Compound  Space group  Functional  Remark  Mixing energy relative to Bi$_2$WO$_6$ and Bi$_2$MoO$_6$ in the Aea2 structure [meV/atom]
monoclinic ordered Bi$_2$Mo$_{0.5}$W$_{0.5}$O$_6$  C2  HSE06  doubtful: it includes the strain energy of another functional's geometry  2.081